Task: estimate the Boltzmann equation in r2SCAN result for Cs2ZrBi2 in Ibam (temperature: 300).
Answer: r2SCAN direction-averaged lattice thermal conductivity κL at 300 K 0.53 W/(m·K), lowest directional κL at 300 K (r2SCAN, phonon BTE) 0.23 W/(m·K), ratio of maximum to minimum directional lattice thermal conductivity at 300 K from the Boltzmann transport equation with the r2SCAN functional 4.53, mean relative spectral width of the phonon modes at 300 K from Boltzmann transport theory at the r²SCAN level 3.96 % and proportion of κL due to wave-like phonon tunnelling at 300 K (Boltzmann equation, r2SCAN) 10.33 %

Q: What does GGA-PBEsol give for a (3 3 1) slab of dicobalt phosphide (Co2P) in Fm-3m (NSP calculation)?
A: The work function φ is 4.69 eV.

As measured, Gd2O3 (cubic D5_3, Ia-3) has a density of 7.407 g/cm³.
Q: What does r²SCAN give for hexagonal gadolinium oxide?
A: The density is 8.48 g/cm^3, the energy relative to the most stable decomposition products is 30 meV per atom and the cohesive energy per atom is 7.00 eV per atom.

Task: estimate the r²SCAN result for TiNbCN in R3m.
Answer: enthalpy of formation -1.23 eV per atom

Task: estimate the phonons at Γ and the response to a field (r2SCAN) result for CuAu2VTe4 in P-42m (temperature: 600, bands: hse06, carriers: holes, doping: 19).
Answer: ε_static as supplied to AMSET 12.4 and effective polar-mode energy Epo 10 meV

Task: estimate the r2SCAN+D4 result for Bi2Ir2Te3 in R-3m.
Answer: modulus of rigidity 15 GPa and Young's modulus 41 GPa

Q: What does Boltzmann equation in r2SCAN give for LiCu3Ge2O6 in R-3c (temperature: 300)?
A: The r2SCAN direction-averaged lattice thermal conductivity κL at 300 K is 14.1 W/(m·K), the lowest directional κL at 300 K (r2SCAN, phonon BTE) is 13.08 W/(m·K), the ratio of maximum to minimum directional lattice thermal conductivity at 300 K from the Boltzmann transport equation with the r2SCAN functional is 1.11, the mean relative spectral width of the phonon modes at 300 K from Boltzmann transport theory at the r²SCAN level is 1.55 % and the proportion of κL due to wave-like phonon tunnelling at 300 K (Boltzmann equation, r2SCAN) is 3.25 %.

Task: estimate the r²SCAN result for CuCdZnAlTe4 in Pc.
Answer: enthalpy of formation -0.49 eV per atom

When WO3 (P21/c) is measured, the size of the birefringence is 0.42 (single crystal, 298 K, maximum birefringence, modified Chaulnes method) and the refractive index is 2.5 (single crystal, 298 K, mean of principal indices, modified Chaulnes method).
Task: estimate the r2SCAN, of the electrons alone, at long wavelengths result for tungsten trioxide (WO3) in P2/c.
Answer: birefringence 0.301 and refraction index 2.286

Task: estimate the r2SCANh result for La2Ti3O9 in C2/m (remark: without LO-TO splitting).
Answer: maximum zone-center phonon frequency (no LO-TO splitting) 880 cm⁻¹

Task: estimate the r2SCAN+rVV10 result for Nb3O5F4 in C2/m.
Answer: enthalpy of formation -3.12 eV per atom

Task: estimate the r²SCAN result for ordered Ge0.5Si0.5As in Pm.
Answer: high-frequency dielectric constant 5.08, lowest optical phonon frequency at Γ 11 cm⁻¹, wavenumber of the highest vibrational mode at the Brillouin zone center with TO–LO splitting 511 cm⁻¹ and maximum eigenvalue of the total (electronic + ionic) static dielectric tensor 7.0

Task: estimate the HSE result for Er2HfS5 in Pbam (remark: 4f levels left out).
Answer: calculated direct gap Eg^dir 1.10 eV

Task: estimate the r2SCAN+rVV10 result for Be3TeSe2 in Imm2.
Answer: net magnetization 0.00 μ_B/atom

Q: What does r2SCAN+rVV10 give for HfTiO2S2 in P21?
A: The enthalpy of formation is -2.60 eV per atom.

Q: What does r²SCAN give for Cd2PCl in I-42d?
A: The electronic part of the relative permittivity at the r²SCAN level is 5.63.

Task: estimate the G₀W₀@r2SCAN (with r2SCAN's spin-orbit coupling added) result for Mg2SnO4 in Cmmm.
Answer: calculated minimum direct band gap (G0W0+SOC) 6.15 eV and calculated G0W0+SOC direct–fundamental gap difference 0.38 eV

Task: estimate the r²SCAN result for KCuS2 in C2/c.
Answer: enthalpy of formation -0.55 eV per atom

Q: What does Boltzmann equation in r2SCAN give for ZnGa2GeN4 in Pmn21 (temperature: 500)?
A: The r2SCAN BTE lattice thermal conductivity at 500 K, averaged over x, y and z is 47.44 W/(m·K), the lowest directional κL at 500 K (r2SCAN, phonon BTE) is 46.47 W/(m·K), the ratio of maximum to minimum directional lattice thermal conductivity at 500 K from the Boltzmann transport equation with the r2SCAN functional is 1.05, the mean relative spectral width of the phonon modes at 500 K from Boltzmann transport theory at the r²SCAN level is 0.84 % and the proportion of κL due to wave-like phonon tunnelling at 500 K (Boltzmann equation, r2SCAN) is 0.75 %.

Task: estimate the r²SCAN result for CaMgMn2O4 in Pc.
Answer: modulus of rigidity 26 GPa and Young's modulus 71 GPa

Q: What does r²SCAN give for the (110) surface of MgInGaSnN4 in Pc?
A: The surface energy σ is 1.53 J/m^2.

Q: What does r²SCAN give for AlZr6N4 in Cmcm?
A: The r2SCAN plasma frequency is 3.02 eV, the r2SCAN square-wire resistivity ρ (w = 8 nm, T = 300 K) is 47.3 uOhm cm, the phonon-limited electrical resistivity at 77 K from the Ziman formula is 7.02 uOhm cm, the Drude mean free time of electrons at 300 K from the r2SCAN functional is 8.0 fs, the phonon-limited temperature coefficient of resistivity α (r2SCAN, 300 K) is 0.415 % per K and the r2SCAN electrical resistivity anisotropy ratio (max/min) is 3.28.

Task: estimate the r²SCAN result for Al2TaO4N in Pnma.
Answer: high-frequency dielectric constant 4.22, lowest optical phonon frequency at Γ 76 cm⁻¹ and wavenumber of the highest vibrational mode at the Brillouin zone center with TO–LO splitting 961 cm⁻¹

Task: estimate the r2SCANh result for BaSrZr2S6 in Pmc21.
Answer: calculated energy gap 2.02 eV